Calculated properties

Crystal	Theory	Remark	ε(0/2-) − Ev [eV]	Ec − ε(0/2-) [eV]	(0/-2) charge transition level relative to the vacuum level [eV]
Sb on Bi's site in free-standing monolayer BiOCl	DFT-HSE06	the defect holds the carrier little better than the perfect sheet does; such values missed their lab check	4.09	-0.32	-4.09